Simulation summary

compound  symmetry  functional  reciprocal of the direction-averaged inverse hole effective mass [m_0]
BeZn3S4  P-43m  TPSS  0.478